Calculated properties

* InGeAsS [No. 156], T = 300 K: r²SCAN+rVV10 median group velocity of heat-carrying phonons along the direction of lowest thermal conductivity 0.82 km/s, median lifetime of heat-carrying phonons along the direction of lowest thermal conductivity 75 ps
* tavorite-type V(PO4)F, T = 600 K: r²SCAN+U median group velocity of heat-carrying phonons along the direction of lowest thermal conductivity 2.1 km/s, median lifetime of heat-carrying phonons along the direction of lowest thermal conductivity 2.7 ps
* β-ZrNI, T = 300 K: r²SCAN+rVV10 median group velocity of heat-carrying phonons along the direction of lowest thermal conductivity 1.7 km/s, median lifetime of heat-carrying phonons along the direction of lowest thermal conductivity 150 ps
* CuRuF6 [No. 2], T = 300 K: r²SCAN median group speed of heat-carrying modes in the direction of best heat conduction 2.5 km/s, median lifetime of heat-carrying phonons along the direction of highest thermal conductivity 6.6 ps
* Ca2BiVO6 [No. 36], T = 300 K: r²SCAN median group speed of heat-carrying modes in the direction of best heat conduction 2.1 km/s, median lifetime of heat-carrying phonons along the direction of highest thermal conductivity 5.5 ps
* RbUO3Cl [No. 11], T = 300 K: r²SCAN median group speed of heat-carrying modes in the direction of best heat conduction 1.8 km/s, median lifetime of heat-carrying phonons along the direction of highest thermal conductivity 1.4 ps
* monoclinic SiAs, T = 300 K: r²SCAN+rVV10 median group velocity of heat-carrying phonons along the direction of lowest thermal conductivity 0.84 km/s, median lifetime of heat-carrying phonons along the direction of lowest thermal conductivity 77 ps
* Ba3Sc2O5Te [No. 123], T = 300 K: r²SCAN median group speed of heat-carrying modes in the direction of best heat conduction 2.0 km/s, median lifetime of heat-carrying phonons along the direction of highest thermal conductivity 7.5 ps
* Sn3TeSe8 [No. 166], T = 300 K: r²SCAN+rVV10 median group speed of heat-carrying modes in the direction of best heat conduction 1.7 km/s, median lifetime of heat-carrying phonons along the direction of highest thermal conductivity 16 ps
* K3LiIrO4 [C2/c], at 300 K: r²SCAN median group velocity of heat-carrying phonons along the direction of lowest thermal conductivity 1.7 km/s, median lifetime of heat-carrying phonons along the direction of lowest thermal conductivity 4.6 ps
* AuAl5Te8 [P-42m], at 600 K: r²SCAN+rVV10 median group speed of heat-carrying modes in the direction of best heat conduction 0.99 km/s, median lifetime of heat-carrying phonons along the direction of highest thermal conductivity 3.2 ps
* Na2UO4 [No. 55], T = 300 K: r²SCAN median group velocity of heat-carrying phonons along the direction of lowest thermal conductivity 1.9 km/s, median lifetime of heat-carrying phonons along the direction of lowest thermal conductivity 8.0 ps
* ordered GaTe0.25Se0.75 [No. 186], T = 300 K: r²SCAN+rVV10 median group velocity of heat-carrying phonons along the direction of lowest thermal conductivity 1.3 km/s, median lifetime of heat-carrying phonons along the direction of lowest thermal conductivity 82 ps
* BaSiN2 [Cmce], at 300 K: r²SCAN median group velocity of heat-carrying phonons along the direction of lowest thermal conductivity 1.8 km/s, median lifetime of heat-carrying phonons along the direction of lowest thermal conductivity 24 ps
* PbB2O3F2 [No. 157], T = 600 K: r²SCAN median group speed of heat-carrying modes in the direction of best heat conduction 2.2 km/s, median lifetime of heat-carrying phonons along the direction of highest thermal conductivity 1.4 ps
* MgTiO3 [P-1], at 600 K: r²SCAN median group speed of heat-carrying modes in the direction of best heat conduction 3.4 km/s, median lifetime of heat-carrying phonons along the direction of highest thermal conductivity 4.5 ps